crystal, space group, case, functional, remark, largest shift of a host atom [Å]
ordered PbSe0.75Te0.25, "I4/mmm, tetragonal", "neutral Te interstitial (Te_i), 32-atom simulation cell", r²SCAN, -, 1.410
Cs2AgIrCl6, "Fm-3m, cubic", "neutral interstitial Cu atom (Cu_i), 30-atom simulation cell", GGA-PBEsol, -, 1.032
PdCuTe4, P2/m, "neutral H interstitial, 24-atom cell", r²SCAN, -, 0.241
HfPtS2Se2, "P3m1, trigonal", "neutral interstitial F atom (F_i), 24-atom simulation cell", r²SCAN+D3(BJ), -, 0.485
Mg2FeGa3, "P6_3/mmc, hexagonal", "neutral interstitial H atom (H_i), 36-atom simulation cell", r²SCAN, -, 0.162
ordered Sn0.125Ge0.8125Si0.0625, "Cm, monoclinic", "neutral Sn interstitial (Sn_i), 32-atom simulation cell", r²SCAN, doubtful: a label or description may not fit the structure that was computed, 2.365
Fe3RhCo2, "P4/mmm, tetragonal", "neutral Rh vacancy (V_Rh), 24-atom simulation cell", r²SCAN, -, 0.088
SnGeS2Se2, "P3m1, trigonal", "neutral Ge interstitial (Ge_i), 24-atom simulation cell", r²SCAN+D3(BJ), -, 1.048
Be2Zn3SSe4, I-4m2, "neutral Be interstitial, 50-atom cell", HSE06, -, 0.979
Zr2Ti2NbN5, "R3m, rhombohedral", "neutral Nb-on-Zr antisite (Nb_Zr) (site 1 of 2), 40-atom simulation cell", r²SCAN, "doubtful: the cells may differ in a second way, such as a distortion that only some of them made, so their differences needn't come from the stated change", 0.143
ZnFePO5, P-1, "neutral Fe interstitial, 32-atom cell", r²SCAN, -, 1.494
ordered Sc0.875Ga0.125N, "C2/m, monoclinic", "neutral interstitial H atom (H_i), 32-atom simulation cell", r²SCAN, -, 0.240
Cd5Hg3Se6Te2, "P1, triclinic", "neutral Hg interstitial (Hg_i), 32-atom simulation cell", r²SCAN, -, 0.265
In4NAs2Sb, "R3m, rhombohedral", "neutral interstitial H atom (H_i), 32-atom simulation cell", r²SCAN, -, 0.916
Ti2TaRu4Al, "R3m, rhombohedral", "neutral Ti-on-Al antisite (Ti_Al), 32-atom simulation cell", r²SCAN, -, 0.039
SiO2, "P1, triclinic", "neutral interstitial B atom (B_i), 24-atom simulation cell", GGA-PBEsol, -, 0.944
CaPtP, P213, "neutral N interstitial, 24-atom cell", r²SCAN, -, 0.263
Sc4Rh2CoPd, R-3m, "neutral B interstitial, 32-atom cell", r²SCAN, -, 0.277
La4PdNi, P4/mcc, "neutral La interstitial, 24-atom cell", GGA-PBEsol, -, 2.809
Ca3Au2Ga7, C2/m, "neutral H interstitial, 36-atom cell", r²SCAN, -, 0.138
H4CoO2Br2, C2/m, "neutral Cu interstitial, 27-atom cell", GGA-PBEsol, -, 1.877
AgBiW2O8, "C2/m, monoclinic", "neutral O interstitial (O_i), 24-atom simulation cell", r²SCAN, -, 0.481
Mo5Ag, "C2/m, monoclinic", "neutral Mo vacancy (V_Mo) (site 2 of 3), 36-atom simulation cell", r²SCAN, -, 0.167
Na2AgSbBr6, "R3, rhombohedral", "neutral Na interstitial (Na_i), 30-atom simulation cell", r²SCAN, -, 0.341
ScSb, P63/mmc, "neutral Ar interstitial, 32-atom cell", r²SCAN, -, 0.407
Cd5ZnS5Se, "Cm, monoclinic", "neutral interstitial Li atom (Li_i), 36-atom simulation cell", r²SCAN, -, 0.134
YbAl2Si2, "P-3m1, trigonal", "neutral interstitial H atom (H_i), 30-atom simulation cell", r²SCAN, -, 0.153
K4GaBr5, "I4, tetragonal", "neutral Br vacancy (V_Br) (5-fold site), 30-atom simulation cell", HSE06, -, 0.370
Pd2Au3In, "Fddd, orthorhombic", "neutral Au interstitial (Au_i), 36-atom simulation cell", r²SCAN, -, 1.982
Zr4TiNbN6, "P3m1, trigonal", "neutral Nb-on-Zr antisite (Nb_Zr) (site 4 of 4), 48-atom simulation cell", r²SCAN, "doubtful: the cells may differ in a second way, such as a distortion that only some of them made, so their differences needn't come from the stated change", 0.139
In3Te, "R-3m, rhombohedral", "neutral interstitial C atom (C_i), 28-atom simulation cell", r²SCAN, -, 0.823
Pd2SnSe3, "P-3, trigonal", "neutral interstitial Ne atom (Ne_i), 36-atom simulation cell", r²SCAN, -, 0.145